europium fluoride EuF2 (space group Fm-3m, No. 225), He interstitial by r²SCAN -> E_bind (single He interstitial) -0.25 eV, V(host + one He atom) − V(host) 2.1 Å3, difference in total cell magnetic moment (with minus without one interstitial He atom) 0.00 μB
Ni4Ge3P9 (space group R-3, No. 148), He interstitial by r²SCAN -> E_bind (single He interstitial) -0.17 eV, V(host + one He atom) − V(host) 1.0 Å3, difference in total cell magnetic moment (with minus without one interstitial He atom) 0.00 μB
Zr4Ru7As6 (space group Im-3m), interstitial He by revTPSS (remark: in a cell of 17 atoms) -> E_bind (single He interstitial) -2.53 eV, V(host + one He atom) − V(host) 7.2 Å3
intermetallic Lu2OsAl3 (space group R-3m, No. 166), He interstitial by r²SCAN (remark: in a cell of 24 atoms) -> E_bind (single He interstitial) -2.41 eV, V(host + one He atom) − V(host) 6.9 Å3
LaTiS3 (space group Pnma), interstitial He by r²SCAN -> E_bind (single He interstitial) -1.46 eV, V(host + one He atom) − V(host) 14.4 Å3, difference in total cell magnetic moment (with minus without one interstitial He atom) 0.00 μB
calcium manganese nitride Ca3MnN3 (space group R-3c, No. 167), He interstitial by r²SCAN -> E_bind (single He interstitial) -0.72 eV, V(host + one He atom) − V(host) 1.2 Å3, difference in total cell magnetic moment (with minus without one interstitial He atom) 0.00 μB
Lu2YSiC (space group Cmcm, No. 63), He interstitial by r²SCAN (remark: in a cell of 20 atoms) -> E_bind (single He interstitial) -1.38 eV, V(host + one He atom) − V(host) 1.3 Å3
calcium uranium oxide Ca2U2O7 (space group Fd-3m, No. 227), He interstitial by r²SCAN -> E_bind (single He interstitial) -0.76 eV, V(host + one He atom) − V(host) 3.7 Å3, difference in total cell magnetic moment (with minus without one interstitial He atom) 0.00 μB